| Formula | System | Theory | Remark | ¹⁷O quadrupole coupling constant (C_Q) [MHz] | Asymmetry parameter η of the electric field gradient tensor |
|---|---|---|---|---|---|
| amorphous InGaZnO4 of low density (5.53 g/cm³) | O atom (bonded to 2 In and 2 Zn; 3.42 Å from the defect) at interstitial H (charge -1; as a hydroxyl; nearest metals Zn at 2.4 Å, Ga at 2.5 Å, In at 2.5 Å, In at 2.8 Å and Ga at 3.2 Å) | DFT (r2SCAN) | such values missed their lab check; a learned potential made the glass; metals trap two of the electrons, and in HSE06 such forms are almost never as stable as charge +1; includes a lasting rearrangement of the glass; the sign means little, as η is near 1 | -2.94 | 0.96 |